Calculated properties

Crystal & Space group & System & Method & Remark & Voronoi spin population of the atom [electrons] \\
\hline
m-hafnium(IV) oxide & - & pair made of F replacing O and La replacing Hf, charge -1, spin 1/2, on the O site with 3 Hf at a mean 2.08 Å, about C1 symmetry, nucleus: F with 2 Hf at 2.12 to 2.20 Å, 1 La at 2.34 Å and 1 O at 2.42 Å, part of the defect, 2.12 Å from the atom with the most spin & r2SCAN on HSE06 geometries & this charge is never the stable one & 0.010 \\
3C-carborundum & F-43m & pair made of Al replacing Si and Al replacing Si, 3C polytype, charge -1, spin 1/2, about C2v symmetry, nucleus: C with 4 Si at 1.88 to 1.90 Å, 6.17 Å from the atom with the most spin, mean of 2 alike & r2SCAN on HSE06 geometries & - & 0.025 \\